DFT results

Formula, Space group, Method, Mean atomic volume [A^3/atom]
2H-aluminum phosphide, -, DFT (LDA), 20.0
Hg3BeS3Se, R3m, RPBE, 25.5